Simulation summary

At the LDA level, ordered Sn0.5Si0.5C (space group P-4m2) shows an alloy formation enthalpy from the F-43m parent compounds SiC and SnC of 92.58 meV/atom.